The reaction Si-O + HF → Si-F + H-O of one molecule with one Si-O bond in Si22C22O33H66 model of organosilicate glass (SiCOH) with a methyl-to-silicon ratio of 1 (at one 1.63 Å bond picked for a low product, with the attacked Si bonded to 3 O and 1 C, and the leaving O to 2 Si at an angle of 135° to the bond, at the transition state) was studied in r2SCAN+rVV10 (remark: the glass is a bond-switching model), where its Bader charge of the attacked Si equals 3.13 e, its Bader charge of the leaving O equals -1.56 e, its Bader charge of the molecule's F equals -0.83 e and its Bader charge of the transferred H equals 0.69 e.
Within PBEsol ΔSCF on r2SCAN+rVV10 geometries, an O atom (in ClMoO2; bonded to Mo, and to Ru of the surface; one of 2 alike) of reacted MoO2Cl2 (split into ClMoO2 (on O and Ru) and Cl (on Ru)) on Ru(0001), with a quarter layer of O in hcp hollows (2×2) (coverage 0.99 per nm²) (remark: its lab check passed, but had no case like this; other products may be lower) is found to have a core-level O 1s binding energy (from the Fermi level, calibrated to one measured line) of 530.17 eV.